Simulation summary

1. HfTiLi2 (P4mm): HSE12s DOS within ~0.2 eV of E$_F$ 0.520 states/eV per atom, avg. Fermi velocity v$_F$ 3.565 10⁵ m/s
2. tetragonal MnGaGe (P4/nmm, no. 129): PBEsol min. optical phonon freq. at Γ (imag. as negative) 100.1 cm-1
3. monoclinic SnPbBe$_2$SeTe$_3$ (Pm, no. 6): HSE06 mean distance between the beryllium site and the 4 closest atoms 2.439 Å
4. tetragonal TaFeRh$_2$ (P4/mmm, no. 123), using the TaRuRh$_2$ cell parameters: PBEsol (remark: without LO-TO splitting) highest-frequency Γ mode without LO–TO splitting 220 cm-1